{"formula": "tetragonal MoHgO4", "sg": "I4_1/a", "xc": "rVV10", "remark": "without LO-TO splitting", "top zone-centre optical mode [cm-1]": 821}
{"formula": "tetragonal Zn4Cu3Ag", "sg": "P4/mmm", "case": "-1.5% uniaxial strain parallel to [001]", "xc": "LDA", "V/N [Å^3/atom]": 12.5}
{"formula": "cubic AuPt4Tb", "sg": "F-43m", "xc": "PBEsol+SOC", "magnetization M [Bohr magnetons per atom]": 1.01}
{"formula": "tetragonal Zr3Ca4O10", "sg": "I4/mmm", "case": "external pressure of 2 GPa", "xc": "rigid-ion Morse (force field)", "V/N [Å^3/atom]": 14.1}
{"formula": "monoclinic GaSb3P3As", "sg": "Pm", "xc": "PET-OMat-S (machine-learned potential)", "V/N [Å^3/atom]": 23.6}
{"formula": "monoclinic NbFeSr2O6", "sg": "C2/m", "case": "uniaxial ε_[010] = +2.4%, ε⊥ = 0", "xc": "HISS", "remark": "not the ground state", "calculated E_gap [eV]": 3.67, "expt.": "unstrained NbFeSr2O6 (cubic double perovskite, Fm-3m): band gap 2.06 eV"}
{"formula": "TaZnGa2", "sg": "P4/mmm", "xc": "HSE", "remark": "doubtful: it includes the strain energy of another functional's geometry", "E_f [eV per atom]": -0.11}
{"formula": "hexagonal VNbNa2S4", "sg": "P-6m2", "xc": "PBEsol+DMFT", "max. long-lived d moment (PM state) [μB]": 0.143, "largest instantaneous d-shell magnetic moment [μB]": 1.860}